First-principles data

Crystal; Space group; System; Theory; Remark; Result
TiMg2; P6/mmm; -; PBEsol; -; "density of states within about 0.2 eV of the Fermi level 1.296 states/eV per atom; mean Fermi velocity 2.225 10⁵ m/s; shear modulus (Hill average) 31.75 GPa; Young's modulus (Hill average) 80.86 GPa; elastic constant C11 121.8 GPa; elastic constant C12 35.94 GPa"
gamma′-Co3Ti; -; -; MS-B86bl; doubtful; "density of states within about 0.2 eV of the Fermi level 0.833 states/eV per atom; mean Fermi velocity 2.720 10⁵ m/s; spin polarisation near the Fermi level -92.24 %; largest spin moment on one atom 1.213 μB"
IrGe; P4/nmm; -; LDA; -; "density of states within about 0.2 eV of the Fermi level 0.757 states/eV per atom; mean Fermi velocity 4.347 10⁵ m/s"
AgCuAl4; R-3m; -; HSE06; -; density of states within about 0.2 eV of the Fermi level 0.247 states/eV per atom
GaV2C; P6_3/mmc; +3.6% uniaxial strain along [11-20], other dimensions held; r2SCAN; -; "density of states within about 0.2 eV of the Fermi level 0.586 states/eV per atom; energy relative to the unstrained cell 15.52 meV/atom; uniaxial stress, positive in tension 11.36 GPa"
Zn2ZrSi; P4/mmm; on the lattice of TiZn2Si; PBEsol; -; "density of states within about 0.2 eV of the Fermi level 0.224 states/eV per atom; mean Fermi velocity 8.805 10⁵ m/s; Drude plasma energy (mean over directions) 6.114 eV; Drude plasma energy (in the basal plane) 6.488 eV; Drude plasma energy (along c) 5.287 eV; resistivity times mean free path, ρλ (mean over directions) 13.30 10⁻¹⁶ Ω m²"
SnZn2PdBa; Imm2; at 2 GPa; r²SCAN+SOC; -; density of states within about 0.2 eV of the Fermi level 0.354 states/eV per atom
AgRh; Pm-3m; -; PBEsol; -; "density of states within about 0.2 eV of the Fermi level 1.102 states/eV per atom; mean Fermi velocity 3.638 10⁵ m/s; spin polarisation near the Fermi level -45.37 %; largest spin moment on one atom 0.962 μB"
L1₂-ordered AgPt3; -; +0.8% biaxial strain in the (001) plane; r2SCAN; doubtful; density of states within about 0.2 eV of the Fermi level 0.886 states/eV per atom
HfVCN; I-4m2; on the lattice of TiHfCN; HSE06; -; density of states within about 0.2 eV of the Fermi level 0.329 states/eV per atom
Ni2YSi2; I4/mmm; +1% biaxial strain in the (110) plane; LDA; -; "density of states within about 0.2 eV of the Fermi level 0.638 states/eV per atom; energy relative to the unstrained cell 2.386 meV/atom; mean in-plane stress, positive in tension 2.545 GPa"
GeTe; P3m1; -; LDA (VWN); -; "density of states within about 0.2 eV of the Fermi level 0.152 states/eV per atom; mean Fermi velocity 4.862 10⁵ m/s"
ordered TiTa0.5Nb1.5; Cmmm; -; vdW-DF-C09; -; density of states within about 0.2 eV of the Fermi level 1.766 states/eV per atom
alpha-SnO; -; -3% uniaxial strain along [110], other dimensions held; r2SCAN; -; density of states within about 0.2 eV of the Fermi level 0.048 states/eV per atom
YAg; P63/mmc; -; HSE06; -; density of states within about 0.2 eV of the Fermi level 0.765 states/eV per atom
HfSc2N3; Immm; -; r2SCAN; -; density of states within about 0.2 eV of the Fermi level 0.175 states/eV per atom
CuSn; Cmcm; -; HSE06; -; "density of states within about 0.2 eV of the Fermi level 0.283 states/eV per atom; mean Fermi velocity 12.25 10⁵ m/s"
PdHf8; I4/mmm; at 3 GPa; PBEsol; -; density of states within about 0.2 eV of the Fermi level 1.334 states/eV per atom
Co4TiSc; F-43m; -; MS1; -; density of states within about 0.2 eV of the Fermi level 1.034 states/eV per atom
Ir3Nb; P6_3/mmc; on the lattice of WIr3; HSE06; doubtful; density of states within about 0.2 eV of the Fermi level 0.261 states/eV per atom
hexagonal VSi2; -; -; PBEsol+SOC; -; density of states within about 0.2 eV of the Fermi level 0.583 states/eV per atom
Rh4TiAl3; P4/mmm; on the lattice of Mg3TiRh4; r2SCAN; -; density of states within about 0.2 eV of the Fermi level 0.559 states/eV per atom
Ti3Ga5; Pmmm; -; SCAN; -; density of states within about 0.2 eV of the Fermi level 0.472 states/eV per atom
PtCuZn4; C2/m; -; r2SCAN; -; "density of states within about 0.2 eV of the Fermi level 0.282 states/eV per atom; Drude plasma energy (mean over directions) 7.683 eV; resistivity times mean free path, ρλ (mean over directions) 8.867 10⁻¹⁶ Ω m²"
SrAgZn2Ga; Imm2; -; WC; -; density of states within about 0.2 eV of the Fermi level 0.498 states/eV per atom
GaCoRuHf; F-43m; -; PBEsol; -; "density of states within about 0.2 eV of the Fermi level 0.127 states/eV per atom; shear modulus (Hill average) 98.96 GPa; Young's modulus (Hill average) 256.3 GPa; elastic constant C11 334.2 GPa; elastic constant C12 145.2 GPa; elastic constant C44 102.0 GPa"
Au2Pt; C2/m; -; r2SCAN; -; density of states within about 0.2 eV of the Fermi level 0.468 states/eV per atom
PdNiAuIn; Pmmm; -; PBEsol; -; "density of states within about 0.2 eV of the Fermi level 0.274 states/eV per atom; shear modulus (Hill average) 64.11 GPa; Young's modulus (Hill average) 170.7 GPa; Poisson's ratio (Hill average) 0.331; longitudinal speed of sound in a polycrystal 4.423 km/s; transverse speed of sound in a polycrystal 2.223 km/s"
Zr2HfC; Cmmm; -; WC; -; "density of states within about 0.2 eV of the Fermi level 0.605 states/eV per atom; mean Fermi velocity 3.892 10⁵ m/s"
AlB4P5; R3m; -; LDA; -; density of states within about 0.2 eV of the Fermi level 0.114 states/eV per atom
V2CN; P3m1; on the lattice of Ta2CN; AM05; -; "density of states within about 0.2 eV of the Fermi level 1.075 states/eV per atom; mean Fermi velocity 1.830 10⁵ m/s; spin polarisation near the Fermi level 7.58 %; largest spin moment on one atom 1.363 μB"
ZrTaZn; Imma; on the lattice of ZrTaAl; r2SCAN; -; "density of states within about 0.2 eV of the Fermi level 0.980 states/eV per atom; Drude plasma energy (mean over directions) 2.979 eV; resistivity times mean free path, ρλ (mean over directions) 17.45 10⁻¹⁶ Ω m²"